Calculated properties

Task: estimate the DFT-r2SCAN result for CaMgGe4O10 (Pmc21).
Answer: average bond length from Mg to its 8 closest atoms 2.380 Å

Task: estimate the DFT-r2SCAN result for orthorhombic Zn₃Mg₃Ni₄Sr₂ (Cmmm, No. 65).
Answer: average bond length from Mg to its 8 closest atoms 2.697 Å